Simulation summary

HSE06-D3(BJ)//r²SCAN+rVV10 with a ωB97M-V cluster correction gives the etch step (*Si)CF3 → *SiF + CF2(g) (CF2 leaving; once the site has reacted with 2 F2; C in place of the reacting Si atom) on Si(100)-(2×1), with one F on each dimer atom (1.18 nm² cell) (remark: r2SCAN+rVV10 missed its lab check on barriers; a lower path may exist; may include the relief of strain in an etched pit; other bonds change too; the saddle covers only part of the step) a reverse barrier from an intermediate of 1.47 eV.